First-principles data

With LAK, we obtain for Cd5S4Se (R3m) a hole mass (harmonic mean over directions) of 0.465 m_e. Calculations on Be2GeSiAs4 (I-4) with TASK yield a hole mass (harmonic mean over directions) of 0.219 m_e. With PBEsol, we obtain for Hf2CN4 (No. 164) (biaxial ε∥ = +3%, (0001) plane) (remark: doubtful) a hole mass (harmonic mean over directions) of 1.446 m_e. With r²SCAN+rVV10, we obtain for SiSe2 (No. 164) (biaxial ε∥ = +1.5%, (0001) plane) a hole mass (harmonic mean over directions) of 0.415 m_e, an energy relative to the unstrained cell of 5.782 meV/atom and a mean in-plane stress, positive in tension of 2.849 GPa. With r²SCAN+D3(BJ), we obtain for As2S3 (P-1) (+1% biaxial strain in the (001) plane) a hole mass (harmonic mean over directions) of 1.312 m_e, an energy relative to the unstrained cell of 0.814 meV/atom and a mean in-plane stress, positive in tension of 0.586 GPa. With PBEsol+D3(BJ), we obtain for Sr2Ca2AsBiO (No. 107) (remark: doubtful) a hole mass (harmonic mean over directions) of 0.268 m_e. With r2SCAN, we obtain for TiSiC2 (No. 186) a hole mass (harmonic mean over directions) of 0.714 m_e. Calculations on SiC (P3m1) (-2% uniaxial strain along [1-100]) with EV93 yield a hole mass (harmonic mean over directions) of 0.638 m_e and a median energy of the optical transitions of 7.653 eV. Experimentally, unstrained SiC (α, hexagonal, P63mc) has a hole mass of 1 m_e. Calculations on C20Br14N4 (No. 2) (under an applied pressure of 3 GPa) with PBEsol+D3(BJ) (remark: doubtful) yield a hole mass (harmonic mean over directions) of 1.821 m_e. With rev-vdW-DF2, we obtain for AgC4N3 (Ima2) (at 6 GPa) (remark: doubtful) a hole mass (harmonic mean over directions) of 1.695 m_e. With PBEsol, we obtain for beta-Al2TiO5 (Cmcm) (-1.2% biaxial strain in the (001) plane) a hole mass (harmonic mean over directions) of 1.085 m_e, an energy relative to the unstrained cell of 3.851 meV/atom and a mean in-plane stress, positive in tension of -4.817 GPa. Calculations on Ba2Sr2Se3Te (I4/mmm) (at 6 GPa) with PBEsol (remark: doubtful) yield a hole mass (harmonic mean over directions) of 0.327 m_e. With r²SCAN-L, we obtain for SnGeSi6 (I-4) a hole mass (harmonic mean over directions) of 0.201 m_e. With r2SCAN, we obtain for rhombohedral BiFeO3 (sheared by +6.75% between the [1-100] and [0001] axes) (remark: doubtful) a hole mass (harmonic mean over directions) of 2.190 m_e. With rSCAN, we obtain for BeMg3S2Se2 (No. 160) (biaxial ε∥ = -2.25%, (10-10) plane) a hole mass (harmonic mean over directions) of 0.667 m_e. With TASK, we obtain for Sn2SeTe (No. 31) a hole mass (harmonic mean over directions) of 0.202 m_e.